1. Tl5F3Br2 (C2/m, #12), (010) surface, 8.6 Å film: DFT (LDA) CBM depth below vacuum 2.94 eV